Q: What does r2SCAN+rVV10 give for PbSbS2Br (C2/m, no. 12) (uniaxially strained by +2% along [100], zero transverse strain)?
A: The theoretical E_gap is 1.47 eV.

Task: estimate the MS2 result for HfZrN2 (P3m1, no. 156) (remark: doubtful: the k-mesh, or the interpolation on it, may be too coarse).
Answer: DOS near EF (about ±0.4 eV) 0.255 states/eV per atom